{"formula": "Al3C (aluminum carbide)", "sg": "R-3m, #166", "xc": "r²SCAN", "net magnetization [Bohr magnetons per atom]": 0.00}
{"formula": "Si2H2S3", "sg": "P-421c, #114", "xc": "DD-RSH-CAM", "calculated band gap [eV]": 5.34}
{"formula": "Sr2MnReO6 (strontium manganese rhenium oxide)", "sg": "C2/m, #12", "observed": "Sr2MnReO6 (double perovskite, P21/c): saturation moment per atom 0.28 μB (4.2 K, at 5 T)", "xc": "r²SCAN+U", "largest local moment [μB]": 4.13, "saturation magnetization [T]": 0.36, "magnitude of the spin polarisation of the Fermi-level density of states [%]": 100, "energy of the lowest non-ferromagnetic order relative to the ferromagnetic state [meV per magnetic atom]": 69.7}
{"formula": "HfTiN (hafnium titanium nitride)", "sg": "Cmmm, #65", "xc": "r²SCAN", "net magnetization [Bohr magnetons per atom]": 0.00}
{"formula": "α-beryllia", "observed": "formation enthalpy -608 kJ/mol (wurtzite), cohesive energy 1183.1 kJ/mol (298 K, standard enthalpy of atomisation)", "xc": "the RPA on formation and cohesion (on r²SCAN's orbitals)", "energy of formation from the elements within the RPA [eV per atom]": -3.07, "RPA cohesive energy [eV per atom]": 5.90}
{"formula": "PdSbO4", "sg": "I41md", "case": "(110) surface", "xc": "r²SCAN+rVV10", "E_vac − EF [eV]": 6.94}
{"formula": "CrCl2F", "sg": "Immm, #71", "xc": "r²SCAN+rVV10", "net magnetization [Bohr magnetons per atom]": 0.00}
{"formula": "Ag2B2Te3S(1 1 0) slab", "sg": "C2, #5", "xc": "r²SCAN", "surface energy γ [J m-2]": 0.25}